Task: estimate the ωB97M-V//ωB97X-D3(BJ) result for the gas-phase dissociation ZrCp2Cl⁻ → ZrCp2 + Cl⁻ (remark: not checked against measurements; a ground state's spin is unsure).
Answer: dissociation energy at 0 K 2.17 eV

Task: estimate the ωB97M-V//ωB97X-D3(BJ) result for Cl⁺ elimination from MoCl2Br2⁺ in vacuum to yield MoClBr2 (remark: not checked against measurements).
Answer: dissociation energy at 0 K 7.53 eV

Task: estimate the ωB97M-V//ωB97X-D3(BJ) result for the gas-phase dissociation As(OEt)⁺ → As + OEt⁺ (rearranged) (remark: not checked against measurements).
Answer: dissociation energy at 0 K 1.18 eV

Q: What does ωB97M-V//ωB97X-D3(BJ) give for the gas-phase dissociation TiCl4(OMe2)⁻ → TiCl4⁻ + Me2O (remark: not checked against measurements)?
A: The dissociation energy at 0 K is 0.27 eV.

Q: What does ωB97M-V//ωB97X-D3(BJ) give for the gas-phase dissociation Ir(PMe3)⁺ → Ir⁺ + PMe3 (remark: not checked against measurements; a ground state's spin is unsure)?
A: The dissociation energy at 0 K is 4.87 eV.

Task: estimate the ωB97M-V//ωB97X-D3(BJ) result for bond cleavage in the gas-phase V(SH) anion yielding neutral V and the SH anion (remark: not checked against measurements; a ground state's spin is unsure).
Answer: dissociation energy at 0 K 1.89 eV

Task: estimate the ωB97M-V//ωB97X-D3(BJ) result for the gas-phase dissociation BMeCl2⁻ → BMeCl + Cl⁻ (remark: not checked against measurements; the ion is at best metastable).
Answer: dissociation energy at 0 K 1.65 eV

Task: estimate the ωB97M-V//ωB97X-D3(BJ) result for the gas-phase dissociation Ag(PH3)⁺ → Ag + PH3⁺ (remark: not checked against measurements).
Answer: dissociation energy at 0 K 4.35 eV

Q: What does ωB97M-V//ωB97X-D3(BJ) give for the gas-phase dissociation WOCl4(SMe2)⁺ (in loosely held pieces) → WCl4(SMe2) + O⁺ (remark: not checked against measurements; DFT may falsely share the charge between the ion's pieces)?
A: The dissociation energy at 0 K is 10.40 eV.

Task: estimate the ωB97M-V//ωB97X-D3(BJ) result for the gas-phase dissociation ZrCpBr⁻ → ZrCp + Br⁻ (remark: not checked against measurements; a ground state's spin is unsure).
Answer: dissociation energy at 0 K 2.44 eV

Q: What does ωB97M-V//ωB97X-D3(BJ) give for the gas-phase dissociation ZrF4(thf)⁺ (in loosely held pieces) → ZrF4 + THF⁺ (thf: tetrahydrofuran) (remark: not checked against measurements)?
A: The dissociation energy at 0 K is 0.27 eV.

Q: What does ωB97M-V//ωB97X-D3(BJ) give for the gas-phase dissociation Al(allyl)Me2⁺ → AlMe2⁺ + allyl (remark: not checked against measurements)?
A: The dissociation energy at 0 K is 1.26 eV.